Simulation summary

gas-phase dissociation ZrF(NMe2)2 → ZrF(NMe2) + NMe2 by B2GP-PLYP-D3(BJ)//ωB97X-D3(BJ) (remark: not checked against measurements; a ground state's spin is unsure) => BDE at 0 K 4.17 eV
gas-phase dissociation InMe(AsH3) → InMe + AsH3 by B2GP-PLYP-D3(BJ)//ωB97X-D3(BJ) (remark: not checked against measurements) => BDE at 0 K 0.18 eV
gas-phase dissociation GaMe(OH)2 → Ga(OH)2 + CH3 by PBE0-D3(BJ)//ωB97X-D3(BJ) (remark: not checked against measurements) => BDE at 0 K 3.14 eV
gas-phase dissociation SiCl3(Me-amd) → SiCl2(Me-amd) + Cl, Me-amd: N,N'-dimethylacetamidinato by PBE0-D3(BJ)//ωB97X-D3(BJ) (remark: not checked against measurements) => BDE at 0 K 4.51 eV
gas-phase dissociation Si(NMe2)(OMe)2 → Si(OMe)2 + NMe2 by CCSD(T)//ωB97X-D3(BJ) (remark: not checked against measurements) => BDE at 0 K 1.96 eV
gas-phase dissociation SbH(NHMe)2 → Sb(NHMe)2 + H by B2GP-PLYP-D3(BJ)//ωB97X-D3(BJ) (remark: not checked against measurements) => BDE at 0 K 2.66 eV
P(NH$_{2}$)(g) dissociating to P(g) and NH$_{2}$(g) by PBE0-D3(BJ)//ωB97X-D3(BJ) (remark: not checked against measurements; a ground state's spin is unsure) => BDE at 0 K 3.19 eV
loss of NH$_{2}$ from TeBr(NH$_{2}$) to give TeBr in the gas phase by PBE0-D3(BJ)//ωB97X-D3(BJ) (remark: not checked against measurements) => BDE at 0 K 2.26 eV